| crystal | case | theory | remark | result |
|---|---|---|---|---|
| bare monoclinic ZrO2(-111) | C atom (in C4H9O; bonded to 3 H and C; one of 3 alike) of reacted tBuOH (split into C4H9O (on Zr) and H (on O)), coverage 0.75 per nm² | r2SCAN on r2SCAN+rVV10 geometries | other products may be lower | Bader charge of C (ground state) -0.03 e; Bader charge of C (with the core hole, counting its charge) -1.12 e; adsorbate's gain of Bader electrons with the core hole (which overstates the charge transfer) 0.12; range of the initial-state C 1s shifts over the like atoms (highest less lowest) 0.11 eV |
| clean β-Ga2O3(010) surface | C atom (bonded to 3 H and N; one of 4 alike) of intact adsorbed SiMe2(NMe2)2, at a coverage of 0.73/nm² | r2SCAN on r2SCAN+rVV10 geometries | the surface is metastable, as it has a lower form; at best metastable, as a reacted form is lower | Bader charge of C (ground state) 0.21 e; Bader charge of C (with the core hole, counting its charge) -0.82 e; adsorbate's gain of Bader electrons with the core hole (which overstates the charge transfer) 0.14; range of the initial-state C 1s shifts over the like atoms (highest less lowest) 0.27 eV |
| hydroxylated α-Al2O3(1-102) surface with 4.1 terminal and 4.1 bridging OH groups per nm² | C atom (bonded to 2 O and C, and to O of the surface) of intact adsorbed acetic acid, at a coverage of 0.82/nm² | r2SCAN on r2SCAN+rVV10 geometries | a bond of the surface opens | Bader charge of C (ground state) 1.61 e; Bader charge of C (with the core hole, counting its charge) 0.47 e; adsorbate's gain of Bader electrons with the core hole (which overstates the charge transfer) 0.66 |
| added carbon atom in amorphous W2C | in one cell, at the highest saddle of the easiest endless path, with nearby atoms C 1.90, C 1.91, W 2.04, W 2.07, W 2.16, W 2.21, W 2.48 Å away | r2SCAN meta-GGA | a learned potential made the glass | Bader charge of C -1.07 e; rough partial volume of C 5.5 Å³; largest displacement of a host atom (one of W) 0.27 Å |
| bare TiN(100) | C atom (in C2H5; bonded to 2 H and C, and to Ti of the surface) of the adsorbed product of the step GaEt3 → GaEt2* + Et*, coverage 0.86 per nm² | r2SCAN on r2SCAN+rVV10 geometries | the product may have lower forms | Bader charge of C (ground state) -0.31 e; Bader charge of C (with the core hole, counting its charge) -1.14 e; adsorbate's gain of Bader electrons with the core hole (which overstates the charge transfer) 0.60 |
| hydroxylated hexagonal La2O3(0001) (10.0 OH/nm²) | C atom (in C8H24N4Ta; bonded to 3 H and N; one of 8 alike) of the adsorbed product of the step O-H* + Ta(NMe2)5 → O-Ta(NMe2)4* + HNMe2, at a coverage of 0.83/nm² | r2SCAN on r2SCAN+rVV10 geometries | one of several forms of this termination; the surface is metastable, as it has a lower form; the product may have lower forms | Bader charge of C (ground state) 0.35 e; range of the initial-state C 1s shifts over the like atoms (highest less lowest) 0.50 eV |
| bare zinc-blende ZnS(110) | C atom (bonded to 2 H, C and S) of intact adsorbed EtSH, at a coverage of 0.82/nm² | r2SCAN on r2SCAN+rVV10 geometries | - | Bader charge of C (ground state) -0.12 e; Bader charge of C (with the core hole, counting its charge) -1.09 e; adsorbate's gain of Bader electrons with the core hole (which overstates the charge transfer) 0.17 |
| bare Ge(100) in the p(2×2) buckled-dimer reconstruction | C atom (in C6H18N3Ti; bonded to 3 H and N; one of 6 alike) of the adsorbed product of the step Ti(NMe2)4 → Ti(NMe2)3* + NMe2*, at a coverage of 0.78/nm² | r2SCAN on r2SCAN+rVV10 geometries | the product may have lower forms | Bader charge of C (ground state) 0.26 e; Bader charge of C (with the core hole, counting its charge) -0.78 e; adsorbate's gain of Bader electrons with the core hole (which overstates the charge transfer) 0.21; range of the initial-state C 1s shifts over the like atoms (highest less lowest) 0.46 eV |
| clean Cu(111) | C atom (bonded to 3 H and N; one of 4 alike) of intact adsorbed Zr(NEtMe)4, at a coverage of 0.67/nm² | r2SCAN on r2SCAN+rVV10 geometries | - | Bader charge of C (ground state) 0.34 e; Bader charge of C (with the core hole, counting its charge) -0.81 e; adsorbate's gain of Bader electrons with the core hole (which overstates the charge transfer) 0.45; range of the initial-state C 1s shifts over the like atoms (highest less lowest) 0.24 eV |
| Ru(0001), with a full layer of H in fcc hollows | C atom (bonded to 3 H and N; one of 3 alike) of intact adsorbed AlH3(NMe3), coverage 0.99 per nm² | r2SCAN on r2SCAN+rVV10 geometries | the hole is probably overscreened in this small cell; a charge-transfer final state, so the main line may lie higher | Bader charge of C (with the core hole, counting its charge) -0.82 e; adsorbate's gain of Bader electrons with the core hole (which overstates the charge transfer) 0.64 |
| OH/NH-terminated β-Si3N4(0001) with 6.0 OH nm⁻² and 6.0 NH nm⁻² | C atom (in C12H33HfN4; bonded to 3 H and C; one of 4 alike) of reacted Hf(NEtMe)4 (turned into C12H33HfN4 (with H from the slab, on O)), at a coverage of 0.67/nm² | r2SCAN on r2SCAN+rVV10 geometries | the surface is metastable, as it has a lower form; other products may be lower | Bader charge of C (ground state) 0.02 e; Bader charge of C (with the core hole, counting its charge) -1.08 e; adsorbate's gain of Bader electrons with the core hole (which overstates the charge transfer) 0.09; range of the initial-state C 1s shifts over the like atoms (highest less lowest) 0.16 eV |
| clean AlN(10-10) surface | C atom (in C2H6N; bonded to 3 H and N; C-N 1.45 Å; one of 2 alike) of reacted Sn(NMe2)4 (split into C4H12N2Sn (on Al and N), C2H6N (on Al and N) and C2H6N (on Al)), at a coverage of 0.59/nm² | r2SCAN on r2SCAN+rVV10 geometries | other products may be lower | Bader charge of C (ground state) 0.36 e; Bader charge of C (with the core hole, counting its charge) -0.76 e; adsorbate's gain of Bader electrons with the core hole (which overstates the charge transfer) 0.15; range of the initial-state C 1s shifts over the like atoms (highest less lowest) 0.55 eV |